[HSE06 ΔSCF on r2SCAN+rVV10 geometries] Ge(100)-p(2×2) (clean, buckled dimers), surface Ge atom (bonded to 3 Ge, and to Si of the adsorbate; 0.4 Å below the adsorbate-free surface's top heavy atom; one of 2 alike) beside reacted Si2H6 (split into 2 × SiH3 (on Ge)), coverage 0.78 per nm² (remark: its lab check passed, but had no case like this; a 3p hole stands in for the 3d one; other products may be lower): EB(Ge 3d5/2) (adsorbate-free surface E_vac = 0, calibrated to one experimental line) = 33.71 eV, germanium 3d5/2 core-electron binding energy shift (ΔCEBE) from the same level in the substrate = -0.11 eV